hydroxylated monoclinic HfO2(-111), with 2.3 terminal OH and 2.3 bridging OH per nm², after adding 6.1 HF per nm², one impact of a neutral 25 eV Ar atom, at normal incidence onto a 0 K slab, aimed 0.1 Å from the highest Hf, flight line 1.56 Å from H (height 0.9 Å above the top) and 1.62 Å from H (height 0.8 Å above the top) by r2SCAN molecular dynamics (remark: not checked against measurements; a longer run might end differently; one trajectory, not a mean) => number of the slab's bonds left broken (between the atoms that remain, after relaxing) 1, number of new bonds in the slab (between the atoms that remain, after relaxing) 1
bare Si(100), with buckled dimers (p(2×2)), one impact of a neutral 50 eV Ne atom, incident along the normal, aimed at a point 0.1 Å from the highest Si atom, on a line that passes 0.10 Å from Si at the top and 1.82 Å from Si 1.4 Å below the top, slab at 0 K by r2SCAN molecular dynamics (remark: not checked against measurements; the pseudopotentials make the closest collision's repulsion too low; the slab is thin for this impact; not converged with the k-mesh; one trajectory, not a mean) => number of the slab's bonds left broken (between the atoms that remain, after relaxing) 14, number of new bonds in the slab (between the atoms that remain, after relaxing) 21
Mo(110), with half a layer of O in threefold hollows (2×1), one impact of a neutral 50 eV Ar atom, incident at 30° from the normal, on a line that passes 0.18 Å from Mo at the top and 1.82 Å from O 1.1 Å above the top, slab at 0 K by r2SCAN molecular dynamics (remark: not checked against measurements; one trajectory, not a mean) => number of the slab's bonds left broken (between the atoms that remain, after relaxing) 2, number of new bonds in the slab (between the atoms that remain, after relaxing) 2